Compound; System; Functional; Remark; Result
the gas-phase ion-pair formation e⁻ + SnMe3(CH2tBu) → SnMe2(CH2tBu)⁺ + CH3⁻ + e⁻; -; PBE0-D3(BJ)//ωB97X-D3(BJ); not checked against measurements; thermochemical threshold at 0 K 8.95 eV
Cu5 on F-terminated α-Al2O3(0001) (bridging F density 15.3 nm⁻²); minimum-energy configuration found, non-reacted with the surface; rev-vdW-DF2; the same calculation in r2SCAN+rVV10 missed its lab check; "cluster binding energy per atom vs. separated adatoms on the surface (positive = bound) 1.65 eV; energy cost of splitting off one atom as an isolated adatom 2.12 eV; formation energy per atom with respect to bulk metal 1.84 eV; E_bind per atom, free-atom reference (positive = stable) 1.76 eV; energy to split into supported clusters of 3 and 2 atoms 2.43 eV"
clean (001) face of TiSi2 in the C54 structure; "C atom (in C4F5; bonded to 2 C, and to Ti of the surface) of reacted octafluorocyclobutane (split into F (on Ti), C4F5 (on Ti) and 2 × F (on Si and Ti)), coverage 0.64 × 10¹⁴ cm⁻²"; RPBE ΔSCF on r²SCAN+rVV10 geometries; "its lab check passed, but had no case like this; the thin slab distorts; the surface is metastable, as it has a lower form; other products may be lower"; C 1s core-level binding energy (CLBE, Fermi-level reference, aligned to one measured peak) 283.34 eV
TiO2/SnO2 superlattice (rutile phase, (100) stacking); 2 and 1 cation planes in turn, stress-free, space group Pnn2, the ideal rutile cell's axes; r²SCAN+rVV10; "this method missed its lab check; the rutile cell can't hold a distortion that may lower it; functionals disagree on how polar it is; the cell is polar, so this may be a frozen ferroelectric's response; undoped rutile TiO2 comes out much too soft"; "frequency of the a-polarised soft phonon 234 1/cm; frequency of the b-polarised soft phonon 209 1/cm; soft-mode wavenumber along c 86 1/cm; fraction of the a-axis ionic permittivity due to the soft mode 0.59; b-axis soft-mode contribution normalized to the b-axis ionic dielectric constant 0.10; ratio of the soft-mode dielectric strength to the ionic permittivity along c 0.81"
low-density a-InGaZnO4 (ρ = 5.53 g/cm³); "O atom (of a hydroxyl; neighbours Zn at 1.94 Å (which has 4 O), Ga at 2.02 Å (5 O); H at 0.964 Å; 0.96 Å from the defect) at interstitial H (charge -1; as a hydroxyl; nearest metals Zn at 2.4 Å, Zn at 2.4 Å, Ga at 2.5 Å, In at 2.9 Å and Ga at 2.9 Å)"; LAK ΔSCF on r²SCAN geometries; "a learned potential made the glass; metals trap two of the electrons, and in HSE06 such forms are almost never as stable as charge +1; includes a lasting rearrangement of the glass; without the cell's charged background, about 0.2 eV higher per unit of positive charge"; core-electron binding energy shift ΔCEBE of O 1s from the O mean in the defect-free film 1.35 eV
hydroxylated monoclinic ZrO2(-111), with 4.5 bridging OH per nm², carrying the product of Mo(CO)6 → Mo(CO)5* + CO; reaction Mo(CO)5* + H2 → Mo(CO)4(H2)* + CO, in-plane cell area 1.33 nm²; optB88-vdW//r²SCAN+rVV10; not checked against measurements; "reaction energy to the adsorbed products, relative to the separated reactants 0.91 eV; overall reaction energy, separated reactants to separated products 1.14 eV; desorption energy E_des of the gas-phase product 0.23 eV"
the reaction Ru(cod)(CO)3(g) + 8 HCOOH(g) → Ru(s) + 19 CO(g) + 14 H2(g); cod: 1,5-cyclooctadiene; ωB97M-V with measured sublimation enthalpies; this method missed its lab check; ΔH_298K for the reaction 13.88 eV
zinc oxide; copper at the zinc position (CuZn), charge +1, spin 1, about C1 symmetry, nucleus: Zn with 4 O at 1.95 to 2.04 Å, 3.27 Å from the atom with the most spin; r²SCAN on HSE06 geometries; -; "zinc-67 nuclear quadrupole coupling constant (NQCC) 10.5 MHz; Voronoi spin population of the atom 0.008 electrons"